Computed values

r2SCAN ΔSCF predicts that a Ti atom (bonded to 1 O at 1.89 Å and 5 N at 2.05 to 2.16 Å; bonded to the added O; in the electrode's outer plane) at interstitial O (1.7 Å into the amorphous HfO2 from the electrode's outer plane) in a stack of TiN(001)–amorphous HfO2–TiN(001) junction (remark: atoms' shifts narrowly missed their lab check; one small model of the interface; the stack has a lower, rebuilt form; includes a wider rearrangement of the stack; atoms move off their sites) has a core-level Ti 2p binding-energy shift (relative to the same atom without the defect) of 0.17 eV.
PBEsol ΔSCF on r2SCAN geometries predicts that a Ti atom (bonded to 1 O at 2.05 Å and 5 N at 2.08 to 2.15 Å; bonded to the added O; 4.2 Å into the electrode from the electrode's outer plane) at interstitial O (2.4 Å into the electrode from the electrode's outer plane) in a stack of TiN(001)/m-ZrO2(010)/TiN(001) stack with 5.5 extra O atoms per nm² (remark: atoms' shifts narrowly missed their lab check; one small model of the interface; includes a wider rearrangement of the stack; atoms move off their sites) has a core-level Ti 2p binding-energy shift (relative to the same atom without the defect) of 0.09 eV, an initial-state part of the Ti 2p shift (relative to the same atom without the defect) of 0.11 eV and a final-state (screening) part of the Ti 2p shift (relative to the same atom without the defect) of -0.02 eV.
PBEsol ΔSCF on r2SCAN geometries predicts that a Ti atom (bonded to 3 N at 2.06 to 2.14 Å, 1 C at 2.08 Å and 2 O at 2.14 to 2.23 Å; bonded to the added C; in the electrode's outer plane that the polarization points towards) at interstitial C (1.4 Å outside the electrode's outer plane that the polarization points towards) in a stack of orthorhombic Hf0.5Zr0.5O2 thin film between (111)-oriented TiN electrodes, with 5.6 additional oxygen atoms per square nanometer (remark: atoms' shifts narrowly missed their lab check; one small model of the interface; the oxide has a head-to-head domain wall; includes a wider rearrangement of the stack) has a core-level Ti 2p binding-energy shift (relative to the same atom without the defect) of -0.12 eV, an initial-state part of the Ti 2p shift (relative to the same atom without the defect) of -0.28 eV and a final-state (screening) part of the Ti 2p shift (relative to the same atom without the defect) of 0.16 eV.
PBEsol ΔSCF on r2SCAN geometries gives substitutional Al on the Ti site in tetragonal strontium titanium trioxide (space group I4/mcm) (charge -1, atom: Ti with 6 O at 1.90 to 2.05 Å, 3.8 Å from the defect) (remark: such values missed their lab check, which had only other elements) a core-level Ti 2p binding-energy shift (relative to the perfect crystal) of -0.05 eV.
r2SCAN ΔSCF predicts that a H interstitial in rutile titanium(IV) oxide (space group P42/mnm) (charge +1, atom: Ti with 6 O at 1.86 to 2.11 Å and 1 H at 2.37 Å, 2.4 Å from the defect) (remark: such values missed their lab check, which had only other elements) has a core-level Ti 2p binding-energy shift (relative to the perfect crystal) of -0.13 eV, an initial-state part of the Ti 2p shift (relative to the perfect crystal) of -0.19 eV and a final-state (screening) part of the Ti 2p shift (relative to the perfect crystal) of 0.06 eV.
PBEsol ΔSCF on r2SCAN geometries predicts that the H-Ti pair (H_i–Ti_Si) in β-trisilicon tetranitride (space group P63/m) (charge -1, atom: Ti with 1 H at 1.73 Å and 4 N at 1.91 to 1.99 Å, part of the defect) (remark: such values missed their lab check, which had only other elements) has a core-level Ti 2p binding-energy shift (relative to Ti on Si's site at charge 0) of -1.03 eV.
r2SCAN ΔSCF gives a Ti atom (bonded to 2 O at 2.11 to 2.48 Å and 3 Al at 2.75 to 3.00 Å; bonded to the added O; in the electrode's outer plane) at O on C's site (2.1 Å into the electrode from the electrode's outer plane) in a stack of monoclinic HfO2(001) between Ti3AlC(001) electrodes (remark: atoms' shifts narrowly missed their lab check; one small model of the interface; the stack's own moments are left out) a core-level Ti 2p binding-energy shift (relative to the same atom without the defect) of -0.18 eV.